LDA on r²SCAN+rVV10 geometries run on La-doped 180° (010) domain wall (La on the Hf site) in the polar orthorhombic Pca2_1 phase of HfO2, with the tetragonal pattern kept and the polar layers in register, at -1% biaxial strain across the polar axis, charge -1, defect at (0, 0, 0) of the non-polar parent's cell, one defect per 53 Å² of wall (remark: not checked against measurements; the wall slides freely from some places; uncorrected for its images' field, which can attract the wall) finished: trapping energy of the defect at the domain wall, positive if attractive = 0.302 eV
LDA on r²SCAN+rVV10 geometries run on Y_Hf at the head-to-tail 90° (011) DW in o-HfO2 (Pca21), a twin that exchanges b and c, by the operation (a,c,b), charge -1, defect at (0, 0, 0) of the non-polar parent's cell, one defect per 74 Å² of wall (remark: not checked against measurements; the periodic cell distorts the wall's potential step; uncorrected for its images' field, which can attract the wall) finished: trapping energy of the defect at the domain wall, positive if attractive = 0.041 eV, abs(ΔE) between the two domains = 0.001 eV
PBEsol on r²SCAN+rVV10 geometries run on V_O at the 180° (010) DW in polar o-phase Hf0.5Zr0.5O2 (Pca2_1), with the tetragonal pattern reversed and the polar layers in register, which is locally Pbca, cations ordered in planes that alternate along c, at +1% biaxial strain across the polar axis, charge 0, defect at (0.25, 0.75, 0.25) of the non-polar parent's cell, 3-fold O site, one defect per 53 Å² of wall (remark: not checked against measurements) finished: trapping energy of the defect at the domain wall, positive if attractive = 0.017 eV, abs(ΔE) between the two domains = 0.000 eV
r²SCAN+rVV10 run on Sc in place of Al at the 180° domain wall on (11-20) in wurtzite AlN, the armchair inversion boundary, charge 0, one defect per 107 Å² of wall (remark: not checked against measurements) finished: trapping energy of the defect at the domain wall, positive if attractive = 0.045 eV, abs(ΔE) between the two domains = 0.000 eV